{"compound": "NbFe₂Ir", "space_group": "P4/mmm", "method": "DFT-HSE06", "computed E_g [eV]": 0.00}
{"compound": "roterbärite (BiCuPdSe₃)", "method": "DFT-HSE06", "computed E_g [eV]": 1.00}
{"compound": "CoAsO₄", "space_group": "Imma", "method": "DFT-HSE06", "computed E_g [eV]": 4.19}
{"compound": "Rb2Ce2CdSe6", "space_group": "C2/m", "method": "DFT-HSE06", "computed E_g [eV]": 1.88}
{"compound": "Ba₆Au₃P", "space_group": "P2₁/c", "method": "DFT-HSE06", "computed E_g [eV]": 0.00}
{"compound": "Co(IO₃)₂·4H₂O", "space_group": "P2₁/c", "method": "DFT-HSE06", "computed E_g [eV]": 4.20}
{"compound": "Mn₃Fe₂O₈", "space_group": "Pmn2₁", "method": "DFT-HSE06", "computed E_g [eV]": 0.45}
{"compound": "Li₂NdReN₄", "space_group": "Pmn2₁", "method": "DFT-HSE06", "remark": "4f levels left out", "computed E_g [eV]": 3.23}
{"compound": "Tl3La(BO3)4", "space_group": "R32", "method": "DFT-r2SCAN", "computed E_g [eV]": 2.03}
{"compound": "Ba2GaGeN", "space_group": "P21/m", "method": "DFT-HSE06", "computed E_g [eV]": 0.38}
{"compound": "NdSI", "space_group": "R-3m", "method": "DFT-HSE06", "remark": "4f levels left out", "computed E_g [eV]": 3.27}
{"compound": "Rb2NaTlF6", "space_group": "Fm-3m", "method": "DFT-HSE06", "computed E_g [eV]": 5.69}